DFT results

CaAg2ZrF8 [Pmmm]
functional: r2SCAN
EFG tensor eigenvalue V_zz for Zr: -8.78 ×10²¹ V/m²
quadrupole asymmetry parameter for zirconium: 0.80
abs(C_Q) for Zr: 37.4 MHz
highest nuclear quadrupole resonance frequency of zirconium: 10.2 MHz